DFT results

Task: estimate the r²SCAN result for orthorhombic SbNbAs2I2 (No. 44) (remark: doubtful: the average over energy may be far from the value at the Fermi level itself, and can even change the other way).
Answer: DOS within ~0.4 eV of E_F 0.299 states/eV per atom

Task: estimate the LDA result for orthorhombic TiZrN2 (No. 65).
Answer: DOS within ~0.4 eV of E_F 0.389 states/eV per atom